| formula | space group | case | method | work function [eV] | measured |
|---|---|---|---|---|---|
| face-centered cubic yttrium (331) | - | - | r2SCAN | 3.06 | Y (hcp, P63/mmc): work function 3.1 eV (polycrystal) |
| A15 triniobium germanide (221) | Pm3̄n | - | r2SCAN | 3.81 | - |
| tetragonal MgHfPd (001) | P4/nmm | - | r2SCAN | 2.87 | - |
| RuNbO4 | I41md | (110) surface | r2SCAN | 6.23 | - |